DFT results

crystal & symmetry & case & theory & remark & magnetization M [Bohr magnetons per atom] \\
\hline
monoclinic V2Pd2AgAu & C2 & - & r2SCAN & doubtful & 0.01 \\
tetragonal Cr3NAs(100) surface & I4/mcm & 5.3 Å slab & LDA & doubtful & 0.80 \\
LaCoNiP2 & - & (100)-cut slab, thickness: approx. 8 Å & PBEsol & - & 0.00 \\
zircon-type PrCrO4(110) surface & - & 10.2 Å slab & PBEsol & - & 0.50 \\